At the detailed balance with unit sticking on rev-vdW-DF2 level, AlCpI2 adsorbed on Al-terminated Al3Ta(110) (remark: this method missed its lab check on binding energies) shows a log10 of the desorption rate constant in s⁻¹ (200 °C) of -9.1, a log10 of the desorption rate constant in s⁻¹ (300 °C) of -4.4 and a log10 of the desorption rate constant in s⁻¹ (400 °C) of -1.1.
According to rev-vdW-DF2//r2SCAN+rVV10, HCl on a fluorinated bixbyite Y2O3(111) slab with 3.1 F in bridging sites per nm² (coverage 0.52 per nm², reacted: split into Cl (on Y) and H (on O), 1 Cl-H bond opened) (remark: not checked against measurements; other products may be lower) has a reactive adsorption energy from the gas (negative if exothermic) of -2.47 eV.